The H-H pair (Hᵢ–Hᵢ) in α-Al₂O₃ (charge -1, spin 1/2, about C1 symmetry, nucleus: Al with 6 O at 1.87 to 2.00 Å and 1 H at 1.91 Å, 1.91 Å from the atom with the most spin) was studied in PBEsol on HSE06 geometries (remark: this charge is never the stable one), where its quadrupole coupling constant CQ(²⁷Al) equals -2.35 MHz and its Voronoi spin population of the atom equals 0.008 electrons.
An interstitial H atom (Hᵢ) in wurtzite AlN [P6₃mc] (charge 0, spin 1/2, about C3v symmetry, nucleus: Al with 4 N at 1.89 to 1.90 Å, 2.45 Å from the atom with the most spin, mean of 3 alike) was studied in PBEsol on HSE06 geometries (remark: this charge is never the stable one), where its quadrupole coupling constant CQ(²⁷Al) equals 1.35 MHz and its Voronoi spin population of the atom equals 0.001 electrons.